1. BaSnO3 perovskite, biaxially strained (001) film, ε = -1%, space group P4/mmm, pseudo-cubic frame with a ≤ b: r2SCAN+rVV10 (remark: not checked against measurements; functionals give different space groups) cell parameter a 4.080 angstrom, b 4.080 angstrom, c-axis lattice constant 4.147 angstrom, V_cell/Z 69.03 Å3, mean interoctahedral B–X–B bond angle 180.0 deg
2. Hf0.5Zr0.5O2 in the polar orthorhombic Pca2_1 structure with Y replacing 6.25% and Ga replacing 6.25% of the cations, charge-balanced by vacancies on 3.12% of the O sites, no applied stress, one SQS realization with cell contents Hf14Zr14Y2Ga2O62: LDA (remark: not checked against measurements) unit-cell parameter a 5.195 angstrom, lattice parameter b 5.002 angstrom, c-axis lattice parameter 5.046 angstrom
3. L11 PtCu [R-3m]: RPBE a-axis lattice constant 2.7568 angstrom, c-axis lattice parameter 13.0728 angstrom [measured: a = 2.7, c = 12.9 Å (L1_1 (rhombohedral, ordered))]
4. polar orthorhombic (Pca21) HfO2 with Sc on 6.25% of the cation sites and F on 3.12% of the anion sites, stress-free, one quasi-random Hf30Sc2O62F2 cell: PBEsol (remark: not checked against measurements) unit-cell parameter a 5.226 angstrom, lattice parameter b 5.017 angstrom, c-axis lattice parameter 5.048 angstrom